Computed values

Within SCAN+rVV10, a neutral Sn vacancy (site 1 of 2) in Sn2Si6C7Ge in R3m (48-atom cell, from the pure elements) (remark: doubtful: it includes the strain energy of another functional's geometry) is found to have a formation enthalpy of 4.15 eV.
A neutral vacant aluminum site (site 4 of 4) in monoclinic ordered Ga0.375Al0.625As in Cm, No. 8 (relative to the pure elements, supercell of 32 atoms) was studied in DFT (PBEsol) (remark: doubtful), where its formation enthalpy equals 3.83 eV.
A neutral Ni vacancy (site 2 of 5) in VNi14Ge in P4/mmm (32-atom cell, from the pure elements) was studied in DFT (PBEsol), where its formation enthalpy equals 1.41 eV.
Within hybrid DFT (HSE06), a neutral Ga vacancy (12-fold site) in SrZn3Ga9 in P-1 (26-atom cell, from the pure elements) (remark: doubtful: it includes the strain energy of another functional's geometry) is found to have a formation enthalpy of 0.16 eV.
A neutral vacant lanthanum site (site 2 of 2) in monoclinic Ag3La3Zn8 in C2/m, No. 12 (relative to the pure elements, supercell of 28 atoms) was studied in WC (remark: doubtful: it includes the strain energy of another functional's geometry), where its formation enthalpy equals 4.08 eV.
A neutral interstitial hydrogen atom in monoclinic NbO12Ti5 in C2/m, No. 12 (relative to the pure elements, supercell of 36 atoms) was studied in DFT (PBEsol), where its formation enthalpy equals 0.41 eV.
Within DFT (PBEsol), a neutral vacant sulfur site (site 8 of 8) in monoclinic Mo2NbS8V in Cm, No. 8 (relative to the pure elements, supercell of 24 atoms) (remark: doubtful: it includes the strain energy of another functional's geometry) is found to have a formation enthalpy of 2.47 eV.
A neutral vacant palladium site in tetragonal PdPt2V in P4/mmm, No. 123 (relative to the pure elements, supercell of 32 atoms) was studied in hybrid DFT (HSE06) (remark: doubtful: it includes the strain energy of another functional's geometry), where its formation enthalpy equals 2.57 eV.
Within DFT-LDA, a neutral S-on-Ag antisite in Sc2Ag2SnS6 in C2/m (33-atom cell, from the pure elements) (remark: doubtful: it includes the strain energy of another functional's geometry) is found to have a formation enthalpy of 0.90 eV.
Within r2SCAN-L, a neutral Al-on-Ga antisite in BeGaAlTe4 in I-4 (35-atom cell, from the pure elements) (remark: doubtful: it includes the strain energy of another functional's geometry) is found to have a formation enthalpy of -0.38 eV.
Within DFT (r2SCAN), neutral antisite aluminum on the arsenic sublattice (site 1 of 4) in triclinic Al5As4InP2 in P1, No. 1 (relative to the pure elements, supercell of 24 atoms) is found to have a formation enthalpy of 4.01 eV.
A neutral interstitial hydrogen atom in orthorhombic ordered W0.0625Mo0.9375 in Cmmm, No. 65 (W-rich environment, 32 atoms per supercell) was studied in r2SCAN+SOC (remark: doubtful: it includes the strain energy of another functional's geometry), where its formation enthalpy equals 0.63 eV.
Within hybrid DFT (HSE06), neutral antisite titanium on the vanadium sublattice (site 2 of 2) in rhombohedral C5MoTi2V2 in R3m, No. 160 (relative to the pure elements, supercell of 40 atoms) (remark: doubtful: it includes the strain energy of another functional's geometry) is found to have a formation enthalpy of -1.27 eV.
Within hybrid DFT (HSE06), a neutral native indium interstitial in monoclinic As5Ga3In5Sb3 in Cm, No. 8 (relative to the pure elements, supercell of 48 atoms) (remark: doubtful) is found to have a formation enthalpy of 2.20 eV.
A neutral vacant tin site in rhombohedral Pb2SSe3Sn2 in R-3m, No. 166 (relative to the pure elements, supercell of 32 atoms) was studied in AM05 (remark: doubtful: it includes the strain energy of another functional's geometry), where its formation enthalpy equals 1.30 eV.
Within DFT (PBEsol), a neutral Mg vacancy in MgSc5Pt4 in P4/mmm (40-atom cell, from the pure elements) (remark: doubtful) is found to have a formation enthalpy of 1.36 eV.
A neutral vacant zirconium site (3-fold site) in trigonal AsPSb2Zr4 in P-3m1, No. 164 (relative to the pure elements, supercell of 32 atoms) was studied in DFT (r2SCAN), where its formation enthalpy equals 3.75 eV.
Within hybrid DFT (HSE06), a neutral vacant palladium site in cubic MgNiPdSc in F-43m, No. 216 (relative to the pure elements, supercell of 32 atoms) (remark: doubtful: it includes the strain energy of another functional's geometry) is found to have a formation enthalpy of 1.97 eV.
Within HSE06+D3(BJ), a neutral Te vacancy (site 1 of 4) in BiTe2 in C2/m (36-atom cell, Te-rich) (remark: doubtful: it includes the strain energy of another functional's geometry) is found to have a formation enthalpy of 1.69 eV.
A neutral vacant nitrogen site (site 1 of 4) in orthorhombic ordered In0.75Al0.25N in Pmn2_1, No. 31 (relative to the pure elements, supercell of 32 atoms) was studied in DFT-LDA (remark: doubtful: it includes the strain energy of another functional's geometry), where its formation enthalpy equals 1.96 eV.
Within DFT (r2SCAN), neutral antisite calcium on the gold sublattice in cubic AuCaCu4 in F-43m, No. 216 (relative to the pure elements, supercell of 24 atoms) is found to have a formation enthalpy of 0.97 eV.
Within hybrid DFT (HSE06), a neutral vacant silicon site in monoclinic PSi2Te3Y6 in C2/m, No. 12 (relative to the pure elements, supercell of 36 atoms) (remark: doubtful: it includes the strain energy of another functional's geometry) is found to have a formation enthalpy of 2.51 eV.
Neutral antisite silver on the aluminum sublattice (site 1 of 2) in hexagonal Ag2Al in P-62m, No. 189 (Al-rich environment, 27 atoms per supercell) was studied in PET-OMAD-S (machine-learned potential), where its formation enthalpy equals 0.50 eV.
A neutral Ti vacancy (site 1 of 2) in TaTi3C4 in Cmmm (32-atom cell, from the pure elements) was studied in hybrid DFT (HSE06) (remark: doubtful: it includes the strain energy of another functional's geometry), where its formation enthalpy equals 8.83 eV.